{"formula": "rock-salt RaSe", "xc": "r2SCAN", "lattice constant a [Å]": 6.847, "density [g/cm3]": 6.311, "mean nearest-neighbour (NN) spacing [Å]": 3.424, "mean Ra–neighbor distance (6 nearest neighbors) [Å]": 3.424, "measured": "a = 6.8 Å, density = 6.43 g/cm³"}
{"formula": "SrCa₃Ge₄", "sg": "#8", "xc": "r2SCAN", "lattice constant a [Å]": 9.241, "lattice parameter b [Å]": 8.110, "unit-cell edge length c [Å]": 5.955, "density [g/cm3]": 4.024, "mean nearest-neighbour (NN) spacing [Å]": 2.862, "lattice parameter β (conventional cell) [degrees]": 112.8}
{"formula": "ScAuCu", "sg": "#123", "xc": "r2SCAN", "lattice constant a [Å]": 3.413, "unit-cell edge length c [Å]": 8.557, "density [g/cm3]": 10.18, "mean nearest-neighbour (NN) spacing [Å]": 2.765, "mean Cu–neighbor distance (10 nearest neighbors) [Å]": 2.790}
{"formula": "BeMg₂O₃", "sg": "#44", "xc": "r2SCAN", "lattice constant a [Å]": 3.040, "lattice parameter b [Å]": 9.156, "unit-cell edge length c [Å]": 4.320, "density [g/cm3]": 2.917, "mean nearest-neighbour (NN) spacing [Å]": 1.767}
{"formula": "Nb4GeC2Sb", "sg": "P-6m2", "xc": "r2SCAN", "lattice constant a [Å]": 3.320, "unit-cell edge length c [Å]": 12.69, "density [g/cm3]": 8.087, "mean nearest-neighbour (NN) spacing [Å]": 2.367}
{"formula": "B1 AlN", "xc": "r2SCAN", "lattice constant a [Å]": 4.038, "density [g/cm3]": 4.136, "mean nearest-neighbour (NN) spacing [Å]": 2.019, "minimum distance from N to its nearest neighbors [Å]": 2.019, "maximum first-shell bond length around nitrogen [Å]": 2.019, "measured": "a = 4.04 Å (rocksalt); AlN (P63mc): density = 3.3 g/cm³ (ceramic, AlN > 97%)"}
{"formula": "Li2HgBr4", "sg": "I-42m", "case": "at 1 GPa", "xc": "r2SCAN", "lattice constant a [Å]": 5.787, "unit-cell edge length c [Å]": 11.46, "density [g/cm3]": 4.621, "mean nearest-neighbour (NN) spacing [Å]": 2.515, "minimum distance from Li to its nearest neighbors [Å]": 2.493, "maximum first-shell bond length around lithium [Å]": 2.493}
{"formula": "Sc₄Se₅S", "sg": "#6", "xc": "HSE06", "lattice constant a [Å]": 6.675, "lattice parameter b [Å]": 3.842, "unit-cell edge length c [Å]": 9.755, "density [g/cm3]": 4.142, "mean nearest-neighbour (NN) spacing [Å]": 2.612, "lattice parameter β (conventional cell) [degrees]": 103.5}
{"formula": "CrNi2Ag", "sg": "P4/mmm", "case": "at 2.5 GPa", "xc": "r2SCAN", "lattice constant a [Å]": 2.579, "unit-cell edge length c [Å]": 7.294, "density [g/cm3]": 9.493, "mean nearest-neighbour (NN) spacing [Å]": 2.475, "minimum distance from Ag to its nearest neighbors [Å]": 2.579, "maximum first-shell bond length around silver [Å]": 2.725}
{"formula": "Ni₂AuIn₃", "sg": "#65", "xc": "r2SCAN", "lattice constant a [Å]": 5.594, "lattice parameter b [Å]": 9.065, "unit-cell edge length c [Å]": 4.426, "density [g/cm3]": 9.750, "mean nearest-neighbour (NN) spacing [Å]": 2.662}
{"formula": "ZnInAlS4", "sg": "I-4", "xc": "r2SCAN", "lattice constant a [Å]": 5.525, "unit-cell edge length c [Å]": 10.42, "density [g/cm3]": 3.503, "mean nearest-neighbour (NN) spacing [Å]": 2.302, "minimum distance from Zn to its nearest neighbors [Å]": 2.344, "maximum first-shell bond length around zinc [Å]": 2.344}
{"formula": "In₂GaAlSb₄", "sg": "#8", "xc": "r2SCAN", "lattice constant a [Å]": 14.93, "lattice parameter b [Å]": 4.495, "unit-cell edge length c [Å]": 7.776, "density [g/cm3]": 5.258, "mean nearest-neighbour (NN) spacing [Å]": 2.707, "lattice parameter β (conventional cell) [degrees]": 100.1}